DFT results

F-decorated V_N near the interface between Al2O3 and GaN(0001), 0.9 Å deep in GaN, interface 2, N-face (000-1) GaN/Al2O3 by r²SCAN (remark: one site in one model; the same calculation in HSE06 missed its lab check) => trap energy ET − EV for the +2/0 transition, with respect to the GaN valence band 2.12 eV
bare AlN(10-10), ordered monolayer of the phosphonic acid C6H2F5O3P (R-PO(OH)2 → RPO3H* + H*, R = pentafluorophenyl, H* on a surface anion), 4.32 molecules per nm², 2 per cell by rev-vdW-DF2 (remark: this kind of calculation missed its lab check; such changes were mostly too negative; protons moved, so the layer isn't quite the equation's product; the molecules pull a cation off the surface, and may etch it) => Φ_coated − Φ_uncoated (step in E_vac at zero band bending) 0.81 eV
aluminum (111) (clean starting surface, added chlorine coverage 14.5 nm⁻²), recoil ejection of Al2Cl6 from the surface, kick along the outward normal to the group Al2Cl6 as a whole, which has 1 Al-Cl bond to the surface and whose Al lies 1.21 Å below the highest atom, 0.83 nm² cell at 0 K, one trajectory after a recoil of 4.544 eV, the departing fragment being the kicked atoms with any ligands that hung on them, less any that have broken away by r2SCAN molecular dynamics (remark: the fragment may still share charge with the slab where its flight was stopped) => highest inward force on the departing fragment 2.03 eV/Å, rise of the departing fragment at the greatest force 1.25 Å
diffusion of the interstitial F along the Σ9 (221)[1-10] symmetric tilt grain boundary in CsCl-type RuAl by r²SCAN (remark: not checked against measurements) => ΔEm ([1-10]) 2.20 eV, ΔEm ([11-4]) 2.33 eV, minimum migration barrier over directions, relative to the bulk value 2.08 eV, migration barrier in the easiest direction minus the bulk's, plus the segregation energy -0.58 eV
tetragonal ordered Mg0.5Zn0.5Se (P-4m2), Au dopant on a Zn site, ordered compound, μi set to the pure elements by rev-vdW-DF2 with HSE06 band edges (remark: not checked against measurements) => formation energy (EF = Eg/2) 2.31 eV, equilibrium charge state for a mid-gap Fermi level -1 e
transfer of one chlorine atom from Al(CH3)2Cl* to the surface, leaving Al(CH3)2*, on NiAl(110) (Al/Ni-terminated, 8.5 preadsorbed CO/nm²), 0.94 nm² surface supercell by harmonic transition-state theory on optB88-vdW//rev-vdW-DF2 (remark: the same calculation in rev-vdW-DF2 missed its lab check on clean surfaces' barriers; the saddle has no imaginary mode on a rigid slab; may be too fast, as any rise to the separated fragments isn't counted) => log₁₀ of the forward rate constant kf (s⁻¹) at 200 °C 9.4, log₁₀ of the forward rate constant kf (s⁻¹) at 300 °C 10.1, log₁₀ of the forward rate constant kf (s⁻¹) at 400 °C 10.5
amorphous indium-zinc oxide (1:2 In:Zn), O atom (bonded to 1 In and 3 Zn; 3.96 Å from the defect) at interstitial H (charge +1; as a hydroxyl; nearest metals Zn at 2.4 Å, Zn at 2.5 Å, Zn at 2.6 Å, In at 2.7 Å and Zn at 3.0 Å) by r²SCAN (remark: not checked against measurements; a learned potential made the glass; without the cell's charged background, about 0.2 eV higher per unit of positive charge; with the core hole its sign may differ) => initial-state O 1s core-level shift (CLS) from the mean O binding energy in the defect-free film -0.12 eV, initial-state oxygen 1s core-electron binding energy minus that of the same atom without the defect 0.07 eV
tetragonal ditungsten nitride (I41/amd), free-standing wire, 0.48 nm across and running along [110],, longitudinal transport at 300 K, one 9-atom W6N3 unit per period by PBEsol on rescaled r2SCAN geometries (remark: not checked against measurements; partly reconstructed from the ideal cut; functionals differ widely on its moments) => ballistic conductance for a Fermi level shift of -0.2 eV 1.72 G₀, ballistic conductance for a Fermi level shift of -0.1 eV 1.06 G₀, ballistic conductance for a Fermi level shift of +0.1 eV 1.27 G₀, ballistic conductance for a Fermi level shift of +0.2 eV 0.261 G₀
4H-silicon carbide, defect pair of a vanadium dopant on a Si site and an As dopant on a Si site, 4H polytype, charge +1, spin 1/2, on the hexagonal site of Si and the quasi-cubic site of Si, about Cs symmetry, nucleus: Si with 4 C at 1.87 to 1.90 Å, 3.04 Å from the atom with the most spin by HSE06 => site spin magnetisation (Voronoi-cell integration) 0.011 electrons, atomic s spin population ρs (PAW sphere) 0.004 electrons, spin-up minus spin-down p occupation in the atom's PAW sphere 0.007 electrons
gas-phase reaction CH3CH2N(CH3)CH3 → HN(CH3)2 + C2H4 by PBE0-D3(BJ) (remark: not checked against measurements) => reaction enthalpy at 298 K 99.9 kJ mol⁻¹, reaction entropy change, ΔSr, at 298 K and 1 bar 158 J/(mol K)
a single Ti adatom on Au(111) under 3% of biaxial tension by GGA-PBEsol (remark: the same calculation in r2SCAN+rVV10 missed its lab check on metal adatoms; the adatom is metastable, as it's lower once it enters or rearranges the surface; functionals disagree on its spin) => adatom binding energy relative to the free atom (negative = bound) -4.615 eV
zinc-blende cadmium telluride (F-43m), N dopant on a Te site by HSE06 + a hydrogenic model with r2SCAN's band mass (remark: spin-orbit coupling matters here, and is left out; not checked against measurements) => (0/-1) thermodynamic transition level above the valence band edge 0.07 eV, (0/-1) thermodynamic transition level below the conduction band edge 1.50 eV [observed: CdTe (F-43m): defect level above the valence band = 57 meV (for N, acceptor, Te site, hole concentration 2.75e17 cm-3, C-V and photoluminescence), defect level above the valence band = 56 meV (for N, acceptor, photoluminescence)]
cubic BAs (F-43m), Si on As's site next to Si on B's site, charge 0, atom: As with 3 B at 2.06 Å and 1 Si at 2.28 Å, 2.3 Å from the defect by PBEsol ΔSCF on r2SCAN geometries (remark: such values missed their lab check; one k-point can split like atoms by about 0.3 eV) => As 3d BE shift vs. pristine crystal 0.11 eV
non-crystalline In–Ga–Zn oxide with [In]:[Ga]:[Zn] = 3:1:1, O atom (bonded to 4 In at 2.14 to 2.24 Å), quenched sample no. 6, free of defects by r²SCAN (remark: such values missed their lab check; a learned potential made the glass) => C_Q(¹⁷O) -1.73 MHz, EFG tensor asymmetry 0.89
H–Si(100)(2×1) with one Si–H bond per dimer atom, band of the C-C stretch of CH3 bonded to C (the highest in wavenumber of 3 such; 3 modes per cell) at the reacting site after the step Si-H* + Hf(NEt2)4 → Si-Hf(NEt2)3* + HNEt2, 1.2 nm² supercell by GGA-PBEsol (remark: the product may have lower forms) => intensity-weighted ⟨ν̃_harm⟩ 1039 cm⁻¹
fluorinated wurtzite-phase ZnO(10-10) carrying 11.9 F/nm², C atom (in C2H6Ga; bonded to 3 H and Ga; one of 2 alike) of reacted GaMe3 (split into C2H6Ga (on F and O) and CH3 (on Zn)), surface coverage 0.75 nm⁻² by PBEsol ΔSCF on r2SCAN+rVV10 geometries (remark: not checked against measurements; the surface is metastable, as it has a lower form; other products may be lower) => C 1s binding energy shift with respect to C bound to 3 H and one Ga in gaseous trimethylgallium 0.09 eV
cubic OsAl (Pm-3m), Si diffusion by exchange with a vacancy, substitutional on the Al site, paired with V_Al by optB86b-vdW on r2SCAN geometries (remark: not checked against measurements; an upper bound; activation energies built on it missed their lab check) => barrier to long-range 3D migration 3.45 eV, highest transition-state energy among the impurity hops, referenced to the ground-state impurity–vacancy complex 3.00 eV
Be/Si co-doped rocksalt GaN with 8.33% Be and 8.33% Si on the cation sites, relaxed lattice parameters and positions (zero stress), one Ga40Be4Si4N48 SQS, no configurational averaging by LDA (remark: not checked against measurements) => a-axis lattice parameter 4.151 Å
amorphous InGaZnO4 surface at a coverage of 6.9 OH per nm², surface O atom (bonded to Zn and Ga, and to Sn of the adsorbate; 0.5 Å below the adsorbate-free surface's top heavy atom) beside the adsorbed product of the step O-Sn(iPr)(NMe2)2* + H2O → O-Sn(iPr)(NMe2)(OH)* + HNMe2 (earlier: Sn(iPr)(NMe2)3 binds at O-H and loses NMe2 as HNMe2), surface coverage 0.86 nm⁻² by r2SCAN ΔSCF on r2SCAN+rVV10 geometries (remark: its lab check passed, but had no case like this; one small patch, and a learned potential made the glass; the surface is metastable, as it has a lower form; the product may have lower forms) => O 1s binding energy (referenced to the vacuum level of the adsorbate-free surface, calibrated to one measured line) 534.74 eV, oxygen 1s core-electron binding energy shift (ΔCEBE) from the same level in the substrate 0.19 eV, initial-state O 1s chemical shift referenced to the substrate signal -0.10 eV, O 1s final-state shift vs. the substrate line 0.29 eV
reaction Ni(tmeda)Cl2(g) + H2O(g) → Ni(s) + tmeda(g) + 1/2 O2(g) + 2 HCl(g), tmeda: tetramethylethylenediamine by ωB97M-V with measured sublimation enthalpies (remark: this method missed its lab check) => heat of reaction at 298 K (ΔH) 3.63 eV
GeSe glass, reaction Ge-Ge + H2 → Ge-H + H-Ge of one molecule with one Ge-Ge bond, for one 2.55 Å bond taken as typical, between an attacked Ge with 2 Se and 2 Ge nearest neighbours and a leaving Ge with 3 Se and 1 Ge at 105°, 115° and 132° to the bond by r2SCAN on r2SCAN+rVV10 geometries (remark: barely checked against measurements; a learned potential made the glass; other bonds change too; probably about 0.2 eV too low, to judge by coupled cluster on molecules; includes a lasting rearrangement of the glass; a higher saddle may lie on the way) => transition-state energy relative to the gas-phase molecule and pristine glass 1.68 eV
2H-MoTe2 (P63/mmc) substitutionally doped with bromine to 4.1×10²⁰ cm⁻³ (1.56% of the tellurium sites), bulk layered host, neutral dopants in periodic supercell geometry, lattice held at undoped r2SCAN+rVV10 values, site sym. 3m, w/o SOC by TASK on r2SCAN+rVV10 geometries (remark: the same calculation in HSE06 missed its lab check; another form is close in energy, and other methods may prefer it) => computed band gap change of the undoped host at the same electron concentration in a jellium background -0.005 eV
amorphous In-Ga-Zn oxide (In:Ga:Zn = 1:3:6), O atom (bonded to 1 Ga and 3 Zn; 3.64 Å from the defect) at interstitial H (charge -1; as a hydroxyl; nearest metals Ga at 2.3 Å, Zn at 2.3 Å, Zn at 2.6 Å, Zn at 2.7 Å and Zn at 2.8 Å) by HSE06 on r2SCAN geometries (remark: such values missed their lab check; a learned potential made the glass; metals trap two of the electrons, and in HSE06 such forms are almost never as stable as charge +1) => C_Q(¹⁷O) 1.80 MHz
the gas-phase ligand exchange PtH2(CH3)Cp + BH3 → PtH3Cp + BH2CH3 by transition-state theory with Eckart tunneling on ωB97M-V//ωB97X-D3(BJ) (remark: not checked against measurements; a lower saddle may exist; part of the path wasn't followed, so the barrier may be higher) => base-10 logarithm of the high-pressure-limit probability of reaction per collision at 100 °C -13.7, base-10 logarithm of the high-pressure-limit probability of reaction per collision at 200 °C -11.7, base-10 logarithm of the high-pressure-limit probability of reaction per collision at 300 °C -10.4, base-10 logarithm of the high-pressure-limit probability of reaction per collision at 400 °C -9.4
diamond-cubic germanium, Cr substitutional, neutral defect with 2 unpaired electrons by r²SCAN => off-centre shift of chromium relative to the lattice site 0.00 Å
intact Zn-O bond near the interface of a-Al2O3 on ZnO(11-20), 0.1 Å into the ZnO from interface 1, total charge 0, reaction: Zn-O + H2 → Zn-H + H-O by r²SCAN (remark: one path at one site in one model; not checked against measurements) => apparent activation energy relative to the separated neutral site and gas-phase H2 2.44 eV, energy of the reaction-path end point relative to the neutral site and H2 at infinite separation 2.04 eV
α-cristobalite SiO2(101) with 4.9 single silanols per nm², reaction O-VOCl2* + H → O-VOCl* + HCl (ligand's removal by a hydrogen atom; following O-H* + VOCl3 → O-VOCl2* + HCl; the grafted V is bonded to one O of the surface), 1.63 nm² cell by rev-vdW-DF2//r2SCAN+rVV10 (remark: not checked against measurements) => activation barrier relative to the adsorbed state 0.00 eV, ETS relative to separated reactants -0.03 eV, backward barrier from the adsorbed products 1.53 eV, overall energy barrier including desorption (largest rise from any state to a later one) 0.31 eV
amorphous In-Ga oxide (In:Ga = 3:1), O atom (bonded to 3 In; to 4 In without the defect; 2.73 Å from the defect) at an O vacancy with one H 3.2 Å away (charge -1; as H on metal; the missing O was bonded to 4 In; the metals nearest to the vacant site are In at 1.8 Å, In at 1.8 Å, In at 2.4 Å, In at 3.8 Å and In at 3.8 Å) by HSE06 on r2SCAN geometries (remark: such values missed their lab check; a learned potential made the glass; metals trap two of the electrons, and in HSE06 such forms are almost never as stable as charge +1) => C_Q(¹⁷O) 5.24 MHz
Si–Si bond cleavage by water in the Si cluster model SiH2(SiH3)-SiH3 in the aqueous phase, direct reaction in pure water with 6 more waters included explicitly, no intermediate adduct by r2SCAN-D4/SMD//B3LYP-D4 (remark: this method missed its lab check; the change with temperature is unreliable) => lg(k/s⁻¹) per bond from Eyring theory in pure H2O at 80 °C -5.4, lg(k/s⁻¹) per bond from Eyring theory in pure H2O at 160 °C -3.5
cubic cobalt (Fm-3m), substitutional-interstitial Ti-C pair (Ti on the Co site), 108-site supercell, pair separation 2.05 Å, 4 common host neighbors, C coordinated by 5 Co by PBEsol on rescaled r2SCAN geometries (remark: not checked against measurements) => binding energy Eb (positive values indicate an attractive interaction) -0.187 eV
cubic palladium (Fm-3m), He at an interstitial site, a further low-energy defect structure, 4 Pd adjacent to the He atom, which lies 1.61 Å from the closest ideal Pd site by RPBE on rescaled r2SCAN geometries (remark: not checked against measurements; run without spin, though r2SCAN would give the crystal moments) => energy relative to the most stable r2SCAN site (He with 6 Pd neighbors) excluding zero-point energy 0.12 eV
the reaction Ti(N(CH3)2)2Cl2* → Ti(N(CH3)2)2Cl* + Cl* on Si-terminated C49-TiSi2(021) (axes a < c < b) by harmonic transition-state theory on rev-vdW-DF2 (remark: this method missed its lab check on barriers; no saddle, as the path falls straight to the products) => log₁₀ of the forward rate constant kf (s⁻¹) at 200 °C 10.8, log₁₀ of the forward rate constant kf (s⁻¹) at 300 °C 11.0, log₁₀ of the forward rate constant kf (s⁻¹) at 400 °C 11.2, 300 °C reverse rate constant per site at unit coverages, log10(k/s⁻¹) 7.7, log10 of the reactive sticking coefficient at 300 °C 0.0